DFT results

With HSE06 on HSE06+D3(BJ) geometries, we obtain for an O atom (bonded to 2 Hf at 1.92 to 1.97 Å with an angle of 136°; 6.6 Å into the amorphous HfO2 from the interface) in a stack of amorphous HfO2 on single-layer WS2 (remark: one small model of the interface) an oxygen partial atomic charge (IAO scheme, ground state) of -0.72 e.
With r2SCAN meta-GGA, we obtain for an O atom (bonded to 3 Ga; 3.09 Å from the defect) (the lower in coupling of 2 such) at an O vacancy (charge +2; the missing O was bonded to 3 Ga; nearest metals Ga at 2.6 Å, Ga at 2.8 Å, Ga at 2.8 Å, Ga at 3.0 Å and Ga at 3.2 Å) in Ga2O3 in the amorphous phase (remark: such values missed their lab check; a learned potential made the glass) a ¹⁷O quadrupole coupling constant (C_Q) of 6.52 MHz and an EFG asymmetry parameter η of 0.30.
With HSE06-D3(BJ)//r2SCAN+rVV10, we obtain for the reaction O-H* + O-SiH3* → (O)2SiH2* + H2 (later ligand exchange; following O-H* + SiH3(NiPr2) → O-SiH3* + HNiPr2; the grafted Si is bonded to one O of the surface) on a-SiO2 with 4.1 OH/nm² (1.45 nm² surface cell) (remark: r2SCAN+rVV10 missed its lab check on barriers; one patch of a glass that a learned potential made) an E_a of 1.29 eV and a reverse barrier height with respect to the products in their adsorbed state of 1.94 eV.
With transition-state theory on ωB97M-V//PBE0-D3(BJ) with Lindemann falloff, we obtain for the gas-phase reaction AlH(N(CH3)2)2 → AlH2(N(CH3)2) + CH3NCH2 (remark: this method missed its lab check on main-group rates) a log10(k/s⁻¹) at 300 °C and 100 Pa N2 of -3.1.
With BEEF-vdW on rescaled rev-vdW-DF2 geometries, we obtain for the TiSi(210) slab with one N atom substituted at the Ti site 0.4 Å below its Si/Ti-terminated surface (axes b < c < a, N relaxes off the site) (remark: the same calculation in rev-vdW-DF2 missed its lab check on pure metals) a substitution energy of N for Ti (N referenced to gas-phase NH3 minus 3/2 H2, Ti to solid Ti) of 2.94 eV and an E_segr from a like site at 5.1 Å depth to this site (negative if exothermic) of -1.14 eV.
Calculations on Ru(0001): cyclo[CH2CH2CH2CH2CHCH]* → cyclo[CH2CH2CH2CHCHCH]* + H* with harmonic transition-state theory on r2SCAN+rVV10//rev-vdW-DF2 (remark: the same calculation in rev-vdW-DF2 missed its lab check on barriers) yield a log10 of the forward rate coefficient in s⁻¹ at 200 °C of 12.8, a log10 of the forward rate coefficient in s⁻¹ at 300 °C of 12.8, a log10 of the forward rate coefficient in s⁻¹ at 400 °C of 12.9, a log10 k_b (s⁻¹ per site, unit coverages) at 300 °C of 5.9 and a log10 of the reaction probability per gas-surface collision at 300 °C of 0.0.
With ωB97M-V//r2SCAN+rVV10, we obtain for the reaction O-H* + ZrCp(NMe2)3 → O-Zr(C5H5)(NMe2)2* + HNMe2 (first ligand exchange) on hydroxylated m-HfO2(001) with 7.6 bridging OH groups per nm² (1.06 nm² surface cell) (remark: not checked against measurements) an adsorption energy before reaction (negative if bound) of -1.55 eV, an E(separated products) − E(separated reactants) of -2.26 eV, an overall reaction energy at the best site found, separated reactants to separated products of -2.82 eV and a reaction energy from separated reactants to adsorbed products, before desorption of -1.87 eV.
With RPBE//rev-vdW-DF2, we obtain for the reaction cyclo[CCCHCHCH]* → CCHCHCHC* on Al/Ir-terminated IrAl(110) (remark: not checked against measurements) an energy of reaction with all species adsorbed separately of -0.35 eV.
Calculations on the solution-phase reaction H2O + SiH(OH)(SiH3)2 → SiH(OH)2(SiH3) + SiH4 (solvent: water) (1 M in pure H2O, no dissociation, no explicit solvent waters) with ωB97M-V/C-PCM//B3LYP-D4 (remark: checked against only a few measurements) yield a ΔG_rxn at 25 °C of -114.3 kJ/mol.
Calculations on a pair of neutral N and Br atoms in vacuum (lowest state found, positive when the dipole vector (− to +) points toward Br) with scalar-relativistic r2SCAN yield a dipole moment at a separation of 0.9 Å of 0.39 D, a dipole moment at a separation of 1 Å of 0.98 D, a dipole moment at a separation of 1.1 Å of 1.49 D, a dipole moment at a separation of 1.2 Å of 1.86 D, a dipole moment at a separation of 1.3 Å of 2.07 D and a dipole moment at a separation of 1.4 Å of 2.11 D.
Calculations on the reaction Al(acac)(CH3)2* → Al(acac)(CH3)* + CH3* on Al/Sc-terminated Al3Sc(111) (acac: acetylacetonate) with harmonic transition-state theory on optB88-vdW//rev-vdW-DF2 (remark: the same calculation in rev-vdW-DF2 missed its lab check on barriers) yield a log10 of the forward rate coefficient in s⁻¹ at 200 °C of 3.9, a log10 of the forward rate coefficient in s⁻¹ at 300 °C of 5.6, a log10 of the forward rate coefficient in s⁻¹ at 400 °C of 6.9, a log10 k_b (s⁻¹ per site, unit coverages) at 300 °C of 5.3 and a log10 of the reaction probability per gas-surface collision at 300 °C of -0.4.
Calculations on a nitrogen self-interstitial in hexagonal GaN (total magnetic moment 2 μB for q = +1 and 1 μB for q = 0) with HSE06 + one-dimensional multiphonon theory (remark: from an extrapolated curve; depends on where the coupling is taken; such values missed their lab check badly, and real capture can be far faster) yield a σ_p(T = 300 K) for direct multiphonon capture of a hole at a defect of charge 0 of 2.3e-18 cm², a σ_p(T = 150 K) for direct multiphonon capture of a hole at a defect of charge 0 of 8.2e-19 cm², a σ_p(T = 450 K) for direct multiphonon capture of a hole at a defect of charge 0 of 6.2e-18 cm², a hole capture coefficient C_p at room temperature by direct multiphonon capture, initial charge state 0 of 2.3e-11 cm³/s and an activation energy of the hole capture cross section near 300 K for charge state 0 of 0.06 eV.
Calculations on SrAlGe (space group P-6m2) (r2SCAN structure) with HSE06 + Boltzmann transport with a constant relaxation time (remark: the same calculation in r2SCAN missed its lab check on Hall coefficients for a constant mean free path; the lattice has imaginary phonons at 295 K in one or more functionals; the mean Hall coefficient's sign depends on the scattering that is assumed) yield an ordinary R_H (B ∥ a, B → 0, 295 K) of 0.311 ×10⁻¹⁰ m³/C, an ordinary Hall resistivity per unit field ρ_H/B at 295 K for weak B along c (negative for electron-like conduction) of -0.064 ×10⁻¹⁰ m³/C and a directional mean of the ordinary Hall coefficient for ω_cτ ≪ 1 at 295 K (R_H < 0 for electrons) of 0.186 ×10⁻¹⁰ m³/C.
With LC-ωPBE-D3(BJ)/SMD//B3LYP-D4 with no outer waters, we obtain for the displacement of H2O from [Au(H2O)4]³⁺ by C2H7NO to form [Au(C2H8NO)(OH)(H2O)2]³⁺ in aqueous solution (ligand, in any protonation state: ethanolamine) (remark: the same calculation in ωB97M-V/SMD missed its lab check; the method's mean absolute error on like measurements is 8.8 log units; a structure keeps a stray imaginary mode) a log₁₀ K_bind (25 °C) of 29.0.
With optB88-vdW//rev-vdW-DF2, we obtain for Rh(acac)(CO)2 adsorbed on Rh(111) (acac: acetylacetonate) (remark: the same calculation in rev-vdW-DF2 missed its lab check on binding energies) a harmonic ΔG_ads at 200 °C, 10 Pa of -1.79 eV, a harmonic ΔG_ads at 300 °C, 10 Pa of -1.47 eV and a harmonic ΔG_ads at 400 °C, 10 Pa of -1.16 eV.
With HSE06 on r2SCAN geometries, we obtain for an O atom (bonded to 1 In, 2 Ga and 1 Zn; to 1 In and 2 Ga without the defect; 3.06 Å from the defect) at an O vacancy (charge +2; the missing O was bonded to 1 In, 1 Ga and 1 Zn; nearest metals Zn at 2.0 Å, Ga at 2.5 Å, In at 2.5 Å, Zn at 3.2 Å and Ga at 3.6 Å) in amorphous multicomponent oxide with In, Ga and Zn cations in a mole ratio of 4:2:3 (remark: such values missed their lab check; a learned potential made the glass) a ¹⁷O quadrupole coupling constant (C_Q) of 2.19 MHz.